DFT results

an N vacancy with added F near the interface of Al2SiO5 on GaN(0001), 1.5 Å into the GaN from interface 1, the Ga face, (0001), of GaN against Al2SiO5 | TASK (remark: one site in one model; a metastable level in HSE06; the same calculation in HSE06 missed its lab check) | transition level above valence band of GaN (+2/+1) 2.28 eV
Mg on Ga's site near the interface of SiO2 on the polar faces of GaN, 3.5 Å into the GaN from interface 1, the Ga face, (0001), of GaN against SiO2 | HSE06 (remark: one site in one model; one charge is only metastable; this method missed its lab check) | transition level above valence band of GaN (0/-1) -0.09 eV
O on N's site with added H near the interface of pseudomorphic Al0.25Ga0.75N on GaN(0001), at a depth of 4.2 Å in GaN, measured from interface 1 between its Ga face (0001) and Al0.25Ga0.75N | HISS (remark: one site in one model; a metastable level in HSE06; the passivant doesn't stay bonded at the defect; the same calculation in HSE06 missed its lab check) | transition level above valence band of GaN (+2/+1) 3.76 eV | transition level above valence band of GaN (+1/0) 1.75 eV